Computed values

crystal & theory & remark & electronic dielectric constant & static dielectric constant \\
\hline
indium silicon germanium oxide glass (In$_{0.77}$Si$_{0.17}$Ge$_{0.06}$O$_{1.615}$) & r²SCAN+rVV10 & a learned potential made the glass & 3.95 & 14.0 \\